## regular Si-Si bond with 2 added F atoms near the SiO2/Si0.5Ge0.5(001) interface, Si0.5Ge0.5 strained to Si, 1.6 Å into the Si0.5Ge0.5 from interface 1
HSE06 results
remark: one site in one model; its depth differs with its charge; not checked against measurements
passivation energy referenced to molecular F2 (negative = exothermic, E_F at mid-gap of Si0.5Ge0.5): -7.70 eV
passivation reaction energy (negative if exothermic) from 2 HF, releasing H2 (Fermi level at mid-gap of Si0.5Ge0.5): -1.89 eV

## F at an O vacancy near the interface of SiO2 with Si-strained Si0.75Ge0.25(001), 0.3 Å into the Si0.75Ge0.25 from interface 1
HSE06 results
remark: one site in one model; not checked against measurements
passivation energy referenced to molecular F2 (negative = exothermic, E_F at mid-gap of Si0.75Ge0.25): -3.65 eV
passivation ΔE (exothermic negative) for reaction with HF giving off 1/2 H2, Fermi level at gap center of Si0.75Ge0.25: -0.74 eV

## nitrogen dangling bond with two Si neighbours and one Ga neighbour plus an added F atom, near the interface of Si3N4 grown on the polar faces of Al0.25Ga0.75N, 1.3 Å into the amorphous Si3N4 from interface 1, the metal face, (0001), of Al0.25Ga0.75N against Si3N4
HSE06 results
remark: one site in one model; the site was built around H, so may be tight; a lower structure may be missing; the passivant doesn't stay bonded at the defect; the defect moves or rebonds away from this site; not checked against measurements
passivation energy referenced to molecular F2 (negative = exothermic, E_F at mid-gap of Al0.25Ga0.75N): -1.84 eV
passivation ΔE (exothermic negative) for reaction with HF giving off 1/2 H2, Fermi level at gap center of Al0.25Ga0.75N: 1.06 eV